Calculations on scheelite-type BaMoO4 (I41/a) with r2SCAN+D3 (remark: the highest of several in any direction) yield a longitudinal-optical (LO) phonon frequency at the Brillouin zone center of 916 cm^-1.